Computed values

| compound | space group | system | theory | remark | isotropic component of the germanium-73 hyperfine tensor [MHz] | ⁷³Ge axial hyperfine parameter b (defined by A∥ = a + 2b) [MHz] |
|---|---|---|---|---|---|---|
| diamond-cubic Ge | Fd-3m | N on Ge's site next to a vacancy of Ge, at the measured lattice, charge -2, spin 1/2, about Cs symmetry, nucleus: Ge with 4 Ge at 2.45 to 2.49 Å, 4.33 Å from the atom with the most spin, mean of 2 alike | DD-PBE0 on HSE06 geometries | probably depends on the cell's size; sensitive to the k-mesh; the isotropic part lacks core polarization | -8.37 | -1.93 |